Calculated properties

Calculations on Zn₃Hg₂S₄Te (Imm2) with PET-OMat-S (machine-learned potential) yield a lowest optical phonon at the zone centre (negative if imaginary) of 23.07 cm⁻¹.